Calculated properties

reaction Ru(CH2CHCH2)2(cod)(g) + 3/2 CH3OH(g) → Ru(s) + 14/3 CH3CHCH2(g) + 3/2 CO(g), cod: 1,5-cyclooctadiene
functional: optB88-vdW//rev-vdW-DF2
remark: this method missed its lab check, putting depositions too far uphill
electronic energy change of the reaction, ΔE: 0.80 eV
reaction Gibbs energy at 200 °C with all gaseous species at partial pressures of 1 bar: -3.14 eV
reaction Gibbs energy at 300 °C with all gaseous species at partial pressures of 1 bar: -3.89 eV
reaction Gibbs energy at 400 °C with all gaseous species at partial pressures of 1 bar: -4.63 eV

reaction MoO2I2(g) + 2/9 (CH3)3CNH2(g) → Mo(s) + 8/9 CO2(g) + 1/9 N2(g) + 2/9 H2O(g) + 2 HI(g)
functional: optB88-vdW//rev-vdW-DF2
remark: this method missed its lab check, putting depositions too far uphill
electronic energy change of the reaction, ΔE: 2.17 eV
reaction Gibbs energy at 200 °C with all gaseous species at partial pressures of 1 bar: 0.72 eV
reaction Gibbs energy at 300 °C with all gaseous species at partial pressures of 1 bar: 0.46 eV
reaction Gibbs energy at 400 °C with all gaseous species at partial pressures of 1 bar: 0.21 eV